DFT results

## rock-salt LaSe
BLYP results
cell parameter a: 6.225 Å
experimental value: a = 6.066 Å (NaCl type)